Calculated properties

Within transition-state theory on r2SCAN+rVV10, tetraisopropoxohafnium adsorbed on a full inhibitor layer of bis(dimethylamino)dimethylsilane (bound by SiMe2(NMe2)2 + H* → SiC4H12N* + C2H7N; 1.7 per nm²), less one molecule per cell, on amorphous HfO₂ surface with an OH density of 6.7 nm⁻² (1.19 nm² of surface per supercell) (remark: not checked against measurements; crowded by its periodic images; one patch of a glass that a learned potential made; with estimated vibrations) is found to have a molecular desorption activation energy from the local Arrhenius slope at 250 °C of 1.81 eV, a log10 of the pre-exponential for desorption of the adsorbed molecule without reaction, in s⁻¹, at 250 °C of 23.8, a log10 k_des (k_des in s⁻¹) for desorption of the intact molecule at 150 °C of 2.2, a log10 k_des (k_des in s⁻¹) for desorption of the intact molecule at 250 °C of 6.4 and a log10 k_des (k_des in s⁻¹) for desorption of the intact molecule at 350 °C of 9.2.
Tetrakis(dimethylamido)hafnium adsorbed on a full inhibitor layer of (dimethylamino)dimethyl(octyl)silane (bound by SiMe2(nOct)(NMe2) + H* → SiC10H23* + C2H7N; 2.8 per nm²) on amorphous SiO₂ surface with an OH density of 4.1 nm⁻² (1.45 nm² of surface per supercell) was studied in transition-state theory on rev-vdW-DF2//r2SCAN+rVV10 (remark: not checked against measurements; one patch of a glass that a learned potential made; the slab has a lower form; with estimated vibrations), where its molecular desorption activation energy from the local Arrhenius slope at 250 °C equals 0.77 eV, its log10 k_des (k_des in s⁻¹) for desorption of the intact molecule at 150 °C equals 9.9, its log10 k_des (k_des in s⁻¹) for desorption of the intact molecule at 250 °C equals 11.7 and its log10 k_des (k_des in s⁻¹) for desorption of the intact molecule at 350 °C equals 12.9.